* MgPd6Pt (Fm-3m): r²SCAN avg. Bader charge (Mg) 1.63 e, avg. Bader charge (Pd) -0.23 e, avg. Bader charge (Pt) -0.26 e
* BaCuAgSb2 (I-4m2): r²SCAN+rVV10 calculated bandgap energy 0.00 eV